First-principles data

Si(110), with one H on each top Si atom, after replacing 4.8 H per nm² by I, removal of one surface atom as SiI4(g), 1.25 nm² cell; r²SCAN+rVV10 (remark: not checked against measurements; an upper bound); E_removal (easiest site found, any ligands from the surface) 5.85 eV
initially bare ZrN(100), after replacing 1.2 N per nm² by 3 F each, removal of one surface atom as ZrF(g), 0.84 nm² cell; RPBE//r²SCAN+rVV10 (remark: not checked against measurements; an upper bound); E_removal (easiest site found, any ligands from the surface) 7.29 eV
AlN(0001) with 0.75 ML F (relative to top-layer Al) and 2.0 HF nm⁻² adsorbed, removal of one surface atom as AlF3(g), 1.00 nm² cell; RPBE//r²SCAN+rVV10 (remark: not checked against measurements; a rebuilt layer, which a real surface needn't reach; an upper bound; the polar slab has an unscreened field); E_removal (easiest site found, any ligands from the surface) 3.55 eV
fluorinated anatase TiO2(101) with 5.2 terminal and 5.2 bridge-bonded F/nm², after 2:1 F-for-O substitution at 0.9 O/nm², removal of one surface atom as TiF4(g), 1.16 nm² cell; rev-vdW-DF2//r²SCAN+rVV10 (remark: not checked against measurements; a rebuilt layer, which a real surface needn't reach; an upper bound); E_removal (easiest site found, any ligands from the surface) 1.54 eV
initially bare diamond(100), with symmetric dimers (2×1), after adsorbing 11.9 HF per nm², removal of one surface atom as CF(g), 1.01 nm² cell; rev-vdW-DF2//r²SCAN+rVV10 (remark: not checked against measurements; an upper bound; r2SCAN+rVV10's magnetism here may be an artefact); E_removal (easiest site found, any ligands from the surface) 9.01 eV
initially bare Si0.5Ge0.5(100), with buckled dimers (p(2×2)), after adsorbing 1.6 O per nm², removal of one surface atom as GeO(g), 1.23 nm² cell; HSE06//r²SCAN+rVV10 (remark: not checked against measurements; a rebuilt layer, which a real surface needn't reach; an upper bound; one random arrangement of the alloy); E_removal (easiest site found, any ligands from the surface) 4.78 eV
SrO-terminated (001) surface of tetragonal SrTiO3, bare before adsorbing 9.9 HCl per nm², removal of one surface atom as H2O(g), 1.21 nm² cell; HSE06//r²SCAN+rVV10 (remark: not checked against measurements; a rebuilt layer, which a real surface needn't reach; an upper bound); E_removal (easiest site found, any ligands from the surface) 1.08 eV
I/InP(110) with 8.2 I atoms nm⁻² adsorbed on the originally clean surface, removal of one surface atom as InI3(g), 1.47 nm² cell; r²SCAN+rVV10 (remark: not checked against measurements; a rebuilt layer, which a real surface needn't reach; an upper bound); E_removal (easiest site found, any ligands from the surface) 0.88 eV